Crystal, Space group, Theory, Smallest first-neighbour distance of molybdenum [Å], Distance from molybdenum to the furthest atom in its first coordination sphere [Å]
Mo2SeTe3, Pm, r²SCAN+D3(BJ), 2.515, 2.882
MoW2GeSi5, No. 8, PBE, 2.612, 2.700